Calculated properties

Formula & Case & Method & Remark & Result \\
\hline
N on O's site with added H near the interface of amorphous Al2O3 on amorphous In3GaZn2O8 & 6.9 Å into the amorphous In3GaZn2O8 from interface 1 & HSE06 hybrid DFT & one site in one model; a metastable level; the glass itself may hold the carrier; its depth differs with its charge; this method missed its lab check & transition level above valence band of amorphous In3GaZn2O8 (+2/+1) 1.63 eV \\
V_O–N complex near the a-HfO$_2$/a-In$_3$GaZn$_2$O$_8$ interface & 6.4 angstroms inside the In$_3$GaZn$_2$O$_8$ (amorphous) from interface 1 & HISS & one site in one model; a metastable level in HSE06; the defect moves or rebonds away from this site; includes a wider rearrangement of the stack; its depth differs with its charge; the same calculation in HSE06 missed its lab check & transition level above valence band of amorphous In3GaZn2O8 (+4/+3) 1.91 eV \\